Calculations on As1 Be1 P1 Si1 (I2$_1$2$_1$2$_1$, orthorhombic) with r²SCAN yield an enthalpy of formation of -0.4 eV/atom.
Calculations on Ge1 Sc5 Se5 (C2/m, monoclinic) with r²SCAN yield an enthalpy of formation of -1.8 eV/atom.
Calculations on a substitutionally disordered alloy of Mg$_{0.875}$Cr$_{0.125}$O (Fm$\bar{3}$m, cubic) with r²SCAN yield an enthalpy of formation of -2.8 eV/atom.
With r2SCAN+rVV10, we obtain for ordered Mg$_{0.2}$Hg$_{0.8}$Te (I$\bar{4}$m2, tetragonal) an enthalpy of formation of -0.3 eV/atom.
Calculations on Ag1 Ni1 O8 S2 (R$\bar{3}$, rhombohedral) with r²SCAN yield an enthalpy of formation of -1.2 eV/atom.
Calculations on Ba5SiO4Br6 (C2/c) with r2SCAN+rVV10 yield an enthalpy of formation of -2.9 eV/atom.
Calculations on Ge1 N2 Zr4 (Cmcm, orthorhombic) with r²SCAN yield an enthalpy of formation of -1.4 eV/atom.
With r2SCAN+U, we obtain for Ba1 Mn2 O5 Y1 (P4/nmm, tetragonal) an enthalpy of formation of -2.8 eV/atom.
Calculations on Cs1 Ge1 Hg1 Se3 (C2/m, monoclinic) with r2SCAN+rVV10 yield an enthalpy of formation of -0.6 eV/atom.
Calculations on As1 Cu1 F7 (Imma, orthorhombic) with r²SCAN yield an enthalpy of formation of -2.1 eV/atom.
Calculations on a substitutionally disordered alloy of ZnSn$_{0.125}$Ge$_{0.875}$As$_2$ (I$\bar{4}$2d, tetragonal) with r2SCAN+rVV10 yield an enthalpy of formation of -0.2 eV/atom.
With r²SCAN, we obtain for a substitutionally disordered alloy of Ni$_{0.733}$Fe$_{0.267}$Al (Pm$\bar{3}$m, cubic) an enthalpy of formation of -0.6 eV/atom.
With r2SCAN+U, we obtain for Al4 O9 V2 (P$\bar{3}$c1, trigonal) an enthalpy of formation of -3.1 eV/atom.
Calculations on a substitutionally disordered alloy of (Sb$_{0.875}$Y$_{0.125}$)$_2$S$_3$ (Pnma, orthorhombic) with r2SCAN+rVV10 yield an enthalpy of formation of -0.6 eV/atom.
Calculations on a random alloy of Cd0.364Mg0.636Se (P63mc) with r2SCAN+rVV10 yield an enthalpy of formation of -1.2 eV/atom.
Calculations on a substitutionally disordered alloy of Bi$_2$Te$_2$Se$_{0.467}$S$_{0.533}$ (R$\bar{3}$m, rhombohedral) with r2SCAN+rVV10 yield an enthalpy of formation of -0.3 eV/atom.
With r²SCAN, we obtain for a substitutionally disordered alloy of Al$_{0.938}$Mo$_{0.062}$P (F$\bar{4}$3m, cubic) an enthalpy of formation of -0.7 eV/atom.
Calculations on a substitutionally disordered alloy of (Ag$_{0.75}$Cu$_{0.25}$)$_2$CdGeS$_4$ (Pmn2$_1$, orthorhombic) with r²SCAN yield an enthalpy of formation of -0.5 eV/atom.
Calculations on a substitutionally disordered alloy of Sr$_2$V$_{0.625}$Ti$_{0.375}$O$_4$ (I4/mmm, tetragonal) with r2SCAN+U yield an enthalpy of formation of -3.1 eV/atom.
With r2SCAN+U, we obtain for a substitutionally disordered alloy of LaTi$_{0.375}$Ga$_{0.625}$O$_3$ (Pnma, orthorhombic) an enthalpy of formation of -3.2 eV/atom.
Calculations on a substitutionally disordered alloy of (Ag$_{0.375}$Cu$_{0.625}$)$_2$CdSiS$_4$ (Pmn2$_1$, orthorhombic) with r²SCAN yield an enthalpy of formation of -0.6 eV/atom.
With r2SCAN+rVV10, we obtain for a substitutionally disordered alloy of Sn$_{0.762}$Nb$_{0.238}$Se$_2$ (P$\bar{3}$m1, trigonal) an enthalpy of formation of -0.5 eV/atom.
With r2SCAN+rVV10, we obtain for As1 Ba6 Pt2 (C2/m, monoclinic) an enthalpy of formation of -0.8 eV/atom.
With r2SCAN+rVV10, we obtain for a random alloy of MoSe1.943O0.057 (R3m) an enthalpy of formation of -0.8 eV/atom.